DFT results

| Formula | Symmetry | Method | Mean electron mass [m_e] |
|---|---|---|---|
| indium aluminum gallium oxide (In4AlGa3O12) | R3 | PBE | 0.19 |
| hafnium silicate (HfSiO4) | Cmmm | SCAN | 0.54 |